First-principles data

1. Au3Zn5Cu3 (Cm, monoclinic): PET-OMat-S (machine-learned potential) volume 14.7 Å³/atom
2. TaNbO5 (P2/m), Cl substituting for O (site 4 of 6), 1 in 20: DFT-HSE06 theoretical widest gap near the Fermi level 2.093 eV, theoretical gap between filled and empty levels 0.989 eV, net spin moment of the cell 1 μB, largest spin moment on one atom 0.279 μB
3. LaZrGe (I4/mmm, tetragonal), neutral zirconium-site vacancy (V_Zr), 30-atom supercell, elemental reference states: PET-OMAD-S (machine-learned potential) formation energy 1.68 eV
4. HfVO4 (C2/m), (100) surface, 18.1 Å film: vdW-DF-cx (remark: doubtful: it includes the strain energy of another functional's geometry) surface energy 1.17 J/m2